| Formula | Symmetry | Method | Remark | E_form [eV per atom] |
|---|---|---|---|---|
| IrRu₂Ti₃ | P4/mmm | PBEsol | - | -0.78 |
| ZrHf₂Y₃P₆ | C2/m | r2SCAN | - | -1.67 |
| Al₆Ga₂Co | P-62m | PBEsol | - | -0.18 |
| ordered InAs₀.₆Sb₀.₄ | R3m | vdW-DF3-opt1 | doubtful: it includes the strain energy of another functional's geometry | -0.12 |
| RuSrSi₃ | I4mm | rev-vdW-DF2 | doubtful: it includes the strain energy of another functional's geometry | -0.43 |
| In₂LiAgSe₄ | I-4 | PBEsol | - | -0.61 |
| Ag₃RbTe₂ | P-3m1 | LDA | doubtful: it relaxed to a cell whose proportions differ from the given one's by over 8% | -0.18 |
| Cu₄ZrHfMg₂ | P4/mmm | HSE06 | doubtful: it includes the strain energy of another functional's geometry | -0.14 |
| HfCu4Al3 | P4/mmm | HSE06 | doubtful: it includes the strain energy of another functional's geometry | -0.23 |
| InGa₄As₄Bi | Imm2 | LDA | - | -0.19 |
| PbTe₃ | P4/mmm | r2SCAN | - | -0.18 |
| Zn₂CaSi₂ | P6₃/mmc | LDA | - | -0.15 |